First-principles data

crystal; space group; case; functional; remark; result
GeBi2Te4; R-3m; sheet, 2 layers; rev-vdW-DF2; -; ionization potential 5.04 eV
B20 CoSi; P2_13; Sn_Si, 1 out of 16; PET-MAD-S 1.6 (machine-learned potential); -; substitution energy 2.62 eV
monoclinic MoReS4; Cm; -; LDA (VWN); -; theoretical band gap 0.00 eV
orthorhombic MgGeP2; Pna2_1; (010) face, film 12.2 angstroms in thickness; r2SCAN; -; electron affinity 4.02 eV
CdZn2Te3; P3m1; neutral F interstitial, 24-atom cell, from the pure elements; vdW-DF-C09; doubtful: it includes the strain energy of another functional's geometry; formation energy -2.51 eV
ZrPtS2Se2; Pm; -; LDA; -; hole mass (harmonic mean over directions) 0.712 m_e
2H-WSSe; -; -; r²SCAN+D3(BJ); -; electron effective mass 0.51 m_e
trigonal Mo2S3Se; P-3m1; I_Se, 1 out of 6; r²SCAN+rVV10; doubtful; "net spin moment of the cell 0.479 μB; largest spin moment on one atom 0.103 μB"
rhombohedral Mg2SSe; R-3m; (11-20) face, film 7.5 angstroms in thickness; HSE06@PBE; -; theoretical smallest direct gap 2.478 eV
tetragonal Fe2CoNi; P4/mmm; -; PET-OMat-S (machine-learned potential); doubtful: the cell is unstable against strain in DFT; "elastic constant C11 167.5 GPa; elastic constant C12 190.1 GPa; elastic constant C13 134.5 GPa; elastic constant C33 232.1 GPa; elastic constant C44 98.40 GPa"
In2GaAl3N6; Cm; -; PBEsol; -; "lattice constant a 12.03 Å; lattice constant b 3.245 Å; lattice constant c 7.710 Å"
hexagonal NbWS2Se2; P-6m2; -; PBE; -; density of states within about 0.4 eV of the Fermi level 0.397 states/eV per atom
cubic Al3GaAs4; P-43m; -; PBE; -; "density 3.969 g/cm³; mean distance to the nearest neighbour 2.481 Å; lattice constant a 5.733 Å; mean distance from Al to its 4 nearest neighbours 2.480 Å; mean distance from Ga to its 4 nearest neighbours 2.491 Å"
InTe; -; sheet; r2SCAN; -; electron affinity 3.87 eV
hexagonal CaCuP; P6_3/mmc; Ge_P, 1 out of 8; PBEsol; -; substitution energy 1.31 eV
1T-SnSe2; -; sheet, thickness 1 layer; vdW-DF-cx; -; ionization potential 6.05 eV